elemental silicon (Si), N(Si)–Sn(Si), charge -1, Cs but nearly C3v symmetry, local vibrational mode: the highest of 2 by HSE06 at r²SCAN's lattice => harmonic wavenumber (64-site cell, one k-point) 692 cm-1
solid-to-gas conversion of 1/2 Ga2Br6 into GaBr3, molecular crystal, space group P21/c, 2 formula units per primitive cell by rev-vdW-DF2 (remark: this method missed its lab check on differences between like compounds) => change in zero-point energy on sublimation -1.7 kJ/mol
adsorbed IrH on Ir(111) by rev-vdW-DF2 (remark: this method missed its lab check) => formation energy (against Ir(s) and H2(g)) 1.27 eV
hafnium zirconate (HfZrO4) (space group Pc, #7), v(O)–v(Zr), an ordered alloy, in its lowest form at each charge by r2SCAN meta-GGA (remark: one charge would lose its carrier to a band; not checked against measurements) => transition level above valence band (-3/-4) 4.55 eV, pressure coefficient of the transition level's height above the valence band (-3/-4) 13 meV/GPa, pressure coefficient of the transition level's depth below the conduction band (-3/-4) 0 meV/GPa
gaseous PBr, name: phosphorus monobromide by CCSD(T)//ωB97X-D3(BJ) (remark: not checked against measurements) => vertical ionization energy 9.06 eV, adiabatic ionization energy 8.97 eV, vertical electron affinity 1.12 eV, adiabatic electron affinity 1.27 eV, anion vertical detachment energy 1.36 eV
amorphous In-Ga-Zn oxide (In:Ga:Zn = 2:1:1), O atom (bonded to 2 In and 2 Zn; 2.93 Å from the defect) at interstitial H (charge -1; as H on metal; nearest metals Zn at 1.6 Å, In at 2.0 Å, In at 2.4 Å, Zn at 2.8 Å and Ga at 3.7 Å) by r2SCAN meta-GGA (remark: not checked against measurements; a learned potential made the glass; usually not the lowest form at this charge; includes a lasting rearrangement of the glass; without the cell's charged background, about 0.2 eV higher per unit of positive charge; with the core hole its sign may differ) => initial-state O 1s binding-energy shift (relative to its element's mean in the defect-free film) 0.16 eV, initial-state O 1s binding-energy shift (relative to the same atom without the defect) 0.08 eV
amorphous Al2O3 with 7.2 OH per nm², reaction [C5H7O2]* + WCl5 → Cl* + [C5H7O2]WCl4* at a full inhibitor layer of acetylacetone (enol) (bound by Hacac + OH* → C5H7O2* + H2O; 3.6 per nm²), less one molecule per cell,, 1.11 nm² cell, gas at 10 Pa by transition-state theory on HSE06-D3(BJ)//r²SCAN+rVV10 (remark: not checked against measurements; a surface atom is drawn up, over an unknown barrier; from a constrained structure, not a true saddle; one patch of a glass that a learned potential made; the slab has a lower form; with estimated vibrations) => log10 of the rate constant of the reaction from the adsorbed state in s⁻¹ (400 °C) 10.4
clean ruthenium (0001) surface, ordered monolayer of the thiol C12H26S (R-SH → RS* + ½ H2, R = dodecyl), 5.29 molecules per nm², 1 per cell by optB88-vdW on rev-vdW-DF2 geometries (remark: not checked against measurements; noisy by about 0.05 eV) => work function of the uncoated surface 5.31 eV
amorphous In-Ga-Zn oxide (In:Ga:Zn = 1:3:2), Zn atom (bonded to 4 O; 3.76 Å from the defect) at an O vacancy (charge 0; the missing O was bonded to 1 In and 2 Ga; nearest metals Ga at 1.5 Å, Ga at 1.6 Å, In at 2.7 Å, Zn at 3.3 Å and In at 3.5 Å) by r2SCAN meta-GGA (remark: not checked against measurements; a learned potential made the glass; with the core hole its sign may differ) => initial-state Zn 1s binding-energy shift (relative to its element's mean in the defect-free film) -0.06 eV, initial-state Zn 1s binding-energy shift (relative to the same atom without the defect) 0.00 eV
P21/c HfO2 with 6.25% of the cations replaced by La and 6.25% by Ta, clamped to the polar phase's (001) plane at 0% biaxial strain, in its own lowest orientation, one quasi-random Hf28La2Ta2O64 cell by HSE06 on r²SCAN+rVV10 geometries (remark: not checked against measurements) => calculated band gap (counting any defect levels) 5.2 eV
wolfram (W) (space group Im-3m, #229), unsupported 3.02-nm-thick nanosheet with (111) faces, made, 33 atomic layers by r2SCAN meta-GGA (remark: not checked against measurements) => excess energy over the bulk crystal (0 K) 0.252 eV/atom, excess energy per nominal surface area (0 K) 3.83 J/m²
interstitial H in amorphous InGaZnO4 (cooled at 270 K/ps), mean over O sites bonded to 2 In + 1 Ga by r2SCAN meta-GGA (remark: a learned potential made the glass; not checked against measurements) => energy relative to the average O site (charge +1) 0.00 eV